Simulation summary

formula; space group; system; method; remark; result
monoclinic PdTeI2; P21/m; two-dimensional crystal, 2 layers thick; r2SCAN+D3(BJ); -; cleavage energy Ecl 0.31 J m⁻²
rhombohedral Au2NiMg4; R-3m; (10-10) surface, 5.2 Å thin film; vdW-DF-cx; -; calculated energy band gap 0.00 eV
hexagonal AlCuTi; P-6m2; Cu_Al^0 defect, 36-atom simulation cell; r2SCAN+rVV10; -; electronic DOS in a window of about ±0.4 eV centered on the Fermi energy 0.747 states/eV per atom
tetragonal WNbCu6Te8; P-4m2; Te_i^0 defect, 32-atom simulation cell; r2SCAN meta-GGA; -; maximum change in position of a host atom 2.464 Å
hexagonal V3S4; P63/m; Br_S defect (4-fold site), x_Br = 12.5%; HSE06 hybrid DFT; -; electronic DOS in a window of about ±0.4 eV centered on the Fermi energy 0.162 states/eV per atom
hexagonal InSc4C2S; P-6m2; (11-20) surface, 6.7 Å thin film; vdW-DF3-opt1; -; calculated energy band gap 0.00 eV
tetragonal In3S4; I41/amd; Ni_In defect (6-fold site), substitution level 1/12; HSE06 hybrid DFT; doubtful; "total spin magnetic moment of the cell 0.874 μB; max. atomic spin moment ms 0.920 μB"
hexagonal MoNbTa2Se8; P-6m2; vanadium-on-niobium substitution, substitution level 1/4; HSE06+D3(BJ); -; "electronic DOS in a window of about ±0.4 eV centered on the Fermi energy 0.155 states/eV per atom; spin polarization near the Fermi level -36.22 %; total spin magnetic moment of the cell 10.87 μB; max. atomic spin moment ms 1.768 μB"
1T-VSe2; -; -; r2SCAN+D3(BJ); -; "electronic DOS in a window of about ±0.4 eV centered on the Fermi energy 0.587 states/eV per atom; spin polarization near the Fermi level 79.44 %; max. atomic spin moment ms 1.371 μB"
In2La6Sb; -; thin (10-10)-oriented layer, roughly 8 angstroms thick, using the ordered phase's crystallographic axes; HSE06 hybrid DFT; -; workfunction 3.13 eV
La2Zn2AsSbO2; P4mm; In substituting for Zn, 1 in 8; DFT (PBEsol); doubtful; ΔE_sub 1.02 eV
trigonal SrAs2S6; P-31m; -; rVV10; doubtful: the gap is so narrow that the bands may be inverted; electron band mass 0.44 m₀